Computed values

According to r2SCAN+D3(BJ), trigonal CaLaAl$_2$Si$_2$ (calcium lanthanum aluminum silicide) [P-3m1] has a density of states within about 0.4 eV of the Fermi energy of 0.396 states/eV per atom.

According to r2SCAN meta-GGA, C at the N position (site 4 of 4) in orthorhombic Ti$_5$VN$_3$ (titanium vanadium nitride) [Cmmm] (1-in-12 replacement) has a density of states within about 0.4 eV of the Fermi energy of 0.511 states/eV per atom.

At the r2SCAN+SOC level, a neutral Pd vacancy (site 2 of 2) in Sc5Pd4Zn [P4/mmm] (40-atom cell) shows a density of states within about 0.4 eV of the Fermi energy of 0.702 states/eV per atom.

According to SOGGA11, hexagonal YNiP (yttrium nickel phosphide) [P6$_3$/mmc] has a density of states within about 0.4 eV of the Fermi energy of 0.480 states/eV per atom.

According to DFT-LDA, a neutral Zr vacancy in ZrNbW4 [F-43m] (24-atom cell) has a density of states within about 0.4 eV of the Fermi energy of 0.606 states/eV per atom.

At the DFT-LDA level, Pd at the Ag position (next to 9 Ag and 3 Cu) in trigonal Co-Ag-Cu compound CoAg$_4$Cu$_3$ [P3m1] (25% Pd-doped) shows a density of states within about 0.4 eV of the Fermi energy of 0.591 states/eV per atom, a near-E$_F$ spin polarization of -40.98 %, a net μ$_{spin}$ per cell of 1.62 μ_B and a maximum atom-resolved spin moment of 1.679 μ_B.

According to DFT-LDA, P at the Se position (3-fold site) in monoclinic V$_2$Se$_3$ (vanadium selenide) [P2$_1$/m] (1-in-18 replacement) has a density of states within about 0.4 eV of the Fermi energy of 0.774 states/eV per atom.

At the HSE06 hybrid DFT level, cubic Ti-Al compound TiAl$_7$ [Fm-3m] shows a density of states within about 0.4 eV of the Fermi energy of 0.506 states/eV per atom.

According to GGA-PBEsol, B2 TmCd has a density of states within about 0.4 eV of the Fermi energy of 3.808 states/eV per atom, a near-E$_F$ spin polarization of -83.79 % and a maximum atom-resolved spin moment of 1.292 μ_B.

According to r2SCAN meta-GGA, Ca2Pd4InSb3 [P-4m2] has a density of states within about 0.4 eV of the Fermi energy of 0.465 states/eV per atom.

At the HISS level, a neutral Te-on-Sb antisite in monoclinic SbTe$_5$ [P2/m] (cell size N$_{atoms}$ = 48) shows a density of states within about 0.4 eV of the Fermi energy of 0.297 states/eV per atom.

According to optPBE-vdW, monoclinic Ta-Nb compound Ta$_3$Nb$_8$ [C2/m] has a density of states within about 0.4 eV of the Fermi energy of 1.423 states/eV per atom.

At the r2SCAN meta-GGA level, tetragonal V-W compound V$_3$W [P4/mmm] shows a density of states within about 0.4 eV of the Fermi energy of 1.304 states/eV per atom.

According to GGA-PBEsol, Sn at the Si position (9-fold site) in rhombohedral ScRh$_3$Si$_7$ (scandium rhodium silicide) [R-3c] (1-in-28 replacement) has a density of states within about 0.4 eV of the Fermi energy of 0.219 states/eV per atom.

According to GGA-PBEsol, a neutral Zr-on-Pd antisite (site 3 of 4) in MgZr2Pd9 [P4/mmm] (24-atom cell) has a density of states within about 0.4 eV of the Fermi energy of 0.450 states/eV per atom.

According to MS-B86bl, Y3Ag2PdSi2Ge [Amm2] has a density of states within about 0.4 eV of the Fermi energy of 0.373 states/eV per atom.

At the r2SCAN+rVV10+SOC level, Zn at the Ga position in cubic Hf-Fe-Co-Ga compound HfFeCoGa [F-43m] (1-in-8 replacement) shows a density of states within about 0.4 eV of the Fermi energy of 0.498 states/eV per atom.

According to optB88-vdW, Mg at the Al position (site 3 of 3) in hexagonal Mo-Al compound MoAl$_5$ [P6$_3$22] (1-in-40 replacement) has a density of states within about 0.4 eV of the Fermi energy of 0.204 states/eV per atom.

According to r2SCAN+D3(BJ), Zr at the Nb position (site 2 of 2) in trigonal PtTiNb$_2$S$_8$ (platinum titanium niobium sulfide) [P3m1] (1-in-8 replacement) has a density of states within about 0.4 eV of the Fermi energy of 0.341 states/eV per atom.

According to mBEEF, Ta2Mo [P4/nmm] has a density of states within about 0.4 eV of the Fermi energy of 0.936 states/eV per atom.

At the GGA-PBEsol level, Cu substituting for Ni in NbIrNiZn [I-4m2] (1 in 8) (remark: doubtful: the average over energy may be far from the value at the Fermi level itself, and can even change the other way) shows a density of states within about 0.4 eV of the Fermi energy of 0.584 states/eV per atom.

According to r2SCAN meta-GGA, a neutral Al-on-Na antisite in tetragonal NaAlSi (sodium aluminum silicide) [P4/nmm] (cell size N$_{atoms}$ = 24) has a density of states within about 0.4 eV of the Fermi energy of 0.175 states/eV per atom.

According to GGA-PBEsol, orthorhombic Ca$_4$Al$_3$Si (calcium aluminum silicide) [Pmm2] has a density of states within about 0.4 eV of the Fermi energy of 0.610 states/eV per atom.

According to HSE06 hybrid DFT, monoclinic Sr$_2$VNbO$_6$ (strontium vanadium niobium oxide) [C2/m] has a density of states within about 0.4 eV of the Fermi energy of 0.021 states/eV per atom, a near-E$_F$ spin polarization of 99.70 % and a maximum atom-resolved spin moment of 1.512 μ_B.

According to v2-sregTM, trigonal ordered Zr$_{0.25}$Ti$_{0.75}$Pd$_3$ [P-3m1] has a density of states within about 0.4 eV of the Fermi energy of 0.476 states/eV per atom.

According to HSE06 hybrid DFT, a neutral Sc vacancy in Sc4RuIr3 [I4/mmm] (32-atom cell) has a density of states within about 0.4 eV of the Fermi energy of 0.344 states/eV per atom.

At the sX-LDA level, a neutral Mg vacancy in rhombohedral Ba-Mg-Ag compound Ba$_2$Mg$_3$Ag [R-3m] (cell size N$_{atoms}$ = 24) shows a density of states within about 0.4 eV of the Fermi energy of 0.794 states/eV per atom.

At the rev-vdW-DF2 level, P at the Se position in 2H-niobium diselenide [P6$_3$/mmc] (1-in-16 replacement) (remark: doubtful: the cells may differ in a second way, such as a distortion that only some of them made, so their differences needn't come from the stated change) shows a density of states within about 0.4 eV of the Fermi energy of 0.611 states/eV per atom.

At the r2SCAN meta-GGA level, Cd at the Ag position in tetragonal Ir-Ag-Cu compound IrAgCu$_6$ [P4/mmm] (1-in-4 replacement) shows a density of states within about 0.4 eV of the Fermi energy of 0.523 states/eV per atom.

According to GGA-PBEsol, a neutral Ga vacancy (6-fold site) in monoclinic Ba$_4$Ga$_2$O (barium gallium oxide) [P2$_1$/m] (cell size N$_{atoms}$ = 28) has a density of states within about 0.4 eV of the Fermi energy of 0.785 states/eV per atom.

At the r2SCAN meta-GGA level, a neutral Au vacancy (site 3 of 3) in tetragonal Sr$_2$Au$_4$ZnGe$_3$ (strontium gold zinc germanide) [P-4m2] (cell size N$_{atoms}$ = 30) shows a density of states within about 0.4 eV of the Fermi energy of 0.380 states/eV per atom.

According to r2SCAN+rVV10, trigonal Fe$_3$Co$_4$Ge$_2$ (iron cobalt germanide) [P-3m1] has a density of states within about 0.4 eV of the Fermi energy of 0.383 states/eV per atom, a near-E$_F$ spin polarization of -19.23 % and a maximum atom-resolved spin moment of 3.092 μ_B.